According to PBEsol, Nb$_{6}$C$_{2}$ON$_{3}$ (space group Cm) ((001) in-plane biaxial strain of +2.4%) has an electronic DOS in a window of about ±0.4 eV centered on the Fermi energy of 0.163 states/eV per atom, a ΔE vs. the undeformed cell of 21.93 meV/atom and a half-trace of the in-plane stress tensor (compression negative) of 12.35 GPa.